DFT results

Calculations on the C_N defect in CaRuBN in No. 129 (sublattice concentration 1/8) with DFT-PBEsol yield a density of electronic states g(E) within roughly 0.4 eV on either side of the Fermi level of 0.569 states/eV per atom.
Calculations on Zr6C5O in No. 12 with HSEsol yield a density of electronic states g(E) within roughly 0.4 eV on either side of the Fermi level of 0.177 states/eV per atom.
Calculations on the Nb_Hf defect in full-Heusler HfNi2Sn (sublattice concentration 1/8) with DFT-r2SCAN yield a density of electronic states g(E) within roughly 0.4 eV on either side of the Fermi level of 0.478 states/eV per atom.
With r2SCAN+SOC, we obtain for ZrCuGa in No. 44 a density of electronic states g(E) within roughly 0.4 eV on either side of the Fermi level of 0.595 states/eV per atom.
Calculations on ScCoGa3 in No. 221 with HISS yield a density of electronic states g(E) within roughly 0.4 eV on either side of the Fermi level of 0.249 states/eV per atom.
With r2SCAN+SOC, we obtain for the Sn_Si (q = 0) defect (site 4 of 4) in Sn3Si4 in No. 12 (42-atom simulation cell) a density of electronic states g(E) within roughly 0.4 eV on either side of the Fermi level of 0.028 states/eV per atom.
With HISS, we obtain for the V_Mg (q = 0) defect in MgTi2C in No. 194 (32-atom simulation cell) a density of electronic states g(E) within roughly 0.4 eV on either side of the Fermi level of 0.453 states/eV per atom.
Calculations on TaW3N4 in P-6m2 with DFT-HSE06 yield a density of electronic states g(E) within roughly 0.4 eV on either side of the Fermi level of 0.364 states/eV per atom.
With DFT-r2SCAN, we obtain for the Sb_Sn defect (site 3 of 3) in Sn3Ge4 in No. 2 (sublattice concentration 1/12) a density of electronic states g(E) within roughly 0.4 eV on either side of the Fermi level of 0.151 states/eV per atom.
Calculations on Ca2Rh4AlSi3 in No. 21 with DFT-PBEsol (remark: doubtful: it relaxed to a cell whose proportions differ from the given one's by over 8%) yield a density of electronic states g(E) within roughly 0.4 eV on either side of the Fermi level of 0.448 states/eV per atom.
With DFT-PBEsol, we obtain for Ca3Mg3Pd5AuGa6 in No. 157 (two solute atoms far from each other) a density of electronic states g(E) within roughly 0.4 eV on either side of the Fermi level of 0.394 states/eV per atom and a binding energy Eb of the defect pair (negative for attraction) of -0.011 eV.
With GFN1-xTB (tight binding), we obtain for TaMo3S4Se4 in P1 a density of electronic states g(E) within roughly 0.4 eV on either side of the Fermi level of 0.386 states/eV per atom.